DFT results

compound & space group & functional & remark & magnetization M [μ_B/atom] \\
\hline
MnAl2Sn & P1 & DFT (r2SCAN) & - & 0.0 \\
hexagonal Al2HfTe5 & P-6m2 & r²SCAN+rVV10 & - & 0.0 \\
monoclinic Ca5Bi6NiO12Cl6 & Pm & r²SCAN+rVV10 & - & 0.0 \\
triclinic Ga2Se & P-1 & r²SCAN+rVV10 & - & 0.0 \\
tetragonal WMo4Fe & P4/mmm & DFT (r2SCAN) & - & 0.0 \\
PdIn2Se4 & P-3m1 & r²SCAN+rVV10 & - & 0.0 \\
monoclinic FeInTh2AsO5 & P2_1/m & DFT (r2SCAN) & - & 0.0 \\
Li4CoFeS4 & I222 & DFT (r2SCAN) & - & 0.0 \\
orthorhombic CdSbAs & I2_12_12_1 & HSE06+D3 & - & 0.0 \\
trigonal Ti4Mn6GeSi & P-3m1 & DFT (PBEsol) & - & 0.0 \\
cubic Co6Ir & Fm-3m & DFT (r2SCAN) & - & 1.7 \\
triclinic Hf2Ga2N & P1 & DFT (r2SCAN) & - & 0.0 \\
Li2VMo3N6 & P6322 & DFT (r2SCAN) & - & 0.1 \\
orthorhombic Mo2O5 & Cmmm & DFT (r2SCAN) & - & 0.0 \\
rhombohedral Y7B3 & R-3m & DFT (r2SCAN) & - & 0.2 \\
monoclinic NaSr2TcO6 & P2_1/c & DFT (r2SCAN) & - & 0.0 \\
monoclinic Cu3VO5 & P2_1/m & r²SCAN+U & - & 0.0 \\
orthorhombic MoFeBe & Imma & DFT (r2SCAN) & - & 0.7 \\
monoclinic Ba3Ca5Si4 & Pm & DFT (r2SCAN) & - & 0.0 \\
tetragonal Tb4Fe2Ni2C4H & P4_2/mmc & DFT (r2SCAN) & 4f moments left out & 0.1 \\
triclinic LaNbF7 & P-1 & r²SCAN+rVV10 & the magnetic order is undecided & 0.0 \\
trigonal SrIn2ZrN4 & P3m1 & DFT (r2SCAN) & - & 0.0 \\
tetragonal BiSc2F3 & I4mm & r²SCAN+rVV10 & - & 0.0 \\
tetragonal Rb3PdO2 & P4_12_12 & DFT (r2SCAN) & the magnetic order is undecided & 0.2 \\
Nd2PdPb & Pnma & DFT (r2SCAN) & 4f moments left out; the magnetic order is undecided & 0.0 \\
monoclinic Sr2WO4S & P2/c & DFT (r2SCAN) & - & 0.0 \\
orthorhombic Sr3PbS & Cmcm & DFT (r2SCAN) & the magnetic order is undecided & 0.1 \\
monoclinic Mg2Pd3Ti2O12 & P2/m & r²SCAN+U & - & 0.0 \\
monoclinic Cd4GeTe2Se4 & Cc & HSE06+D3 & - & 0.0 \\
monoclinic VAu2N & C2/m & DFT (r2SCAN) & - & 0.0 \\
orthorhombic LiMnO2 & Pmmn & r²SCAN+U & - & 0.0 \\
hexagonal Ti3SiN2 & P6_3/mmc & DFT (r2SCAN) & - & 0.0 \\